Crystal & Symmetry & Case & Functional & Remark & Result \\
\hline
MnNbAs2 & P-3m1 & (11-20) surface, 3.4 Å film & PBEsol & - & mean distance to the nearest neighbour 2.475 Å; distance between the film's outermost nuclei 2.495 Å; shortest distance between two atoms 2.460 Å \\
B20 CoSi(001) slab & - & d$_{slab}$ = 11.1 Å & CHGNet 0.3.0 (machine-learned potential) & - & surface energy 0.93 J/m² \\
trigonal NiCuSb$_{2}$ (nickel copper antimonide) & P$\bar{3}$m1, No. 164 & (10$\bar{1}$0)-oriented surface, d$_{slab}$ = 14.0 Å & PBEsol & - & work function 4.52 eV \\
monoclinic Nb$_{2}$SeS$_{3}$Br$_{4}$ & Cm, No. 8 & - & optB88-vdW & doubtful: it includes the strain energy of another functional's geometry & energy of formation -1.10 eV per atom \\
hexagonal Li$_{2}$Co$_{3}$NbO$_{8}$ (lithium cobalt niobium oxide) & P6$_{3}$mc, No. 186 & neutral Nb on the Co site, 28-atom supercell, referenced to the pure elements & PBE & doubtful & defect formation energy -3.66 eV \\
rock-salt PbSe & Fm$\bar{3}$m, No. 225 & neutral Se-site vacancy, 32-site supercell, μ_Pb at the Pb-rich limit & LDA & - & defect formation energy 1.19 eV \\
monoclinic NaReO$_{4}$ (sodium rhenium oxide) & C2/c, No. 15 & neutral Na-site vacancy, 24-atom supercell, referenced to the pure elements & LAK & doubtful: it includes the strain energy of another functional's geometry & defect formation energy 6.39 eV \\
LiAlF4 & P-43m & (110) surface, 11.7 Å film & HSE06@PBE & - & electron affinity 2.72 eV \\